Computed values

* CdZnTe2 (space group I-42d), (110) surface: r²SCAN ionisation energy 5.48 eV
* Be₃Ge₂SiAs₆ (space group I4̄2d): r2SCAN+rVV10 bulk modulus B0 81 GPa
* CuMoN₂ (space group P6̄m2): r²SCAN calculated density 6.94 g/cm3, energy above the convex hull of competing phases 158 meV atom⁻¹, cohesive energy 4.95 eV atom⁻¹, N(EF) 0.62 per eV per atom
* RbNa₂ (space group P6₃/mmc), Cu as a dilute alloying solute: r²SCAN Cu solution energy E_sol 1.49 eV, heat of solution of copper at its solubility limit 1.49 eV, ΔV_rel(Cu) -60.8 Å3, heat of solution at saturation minus that from the element 0.00 eV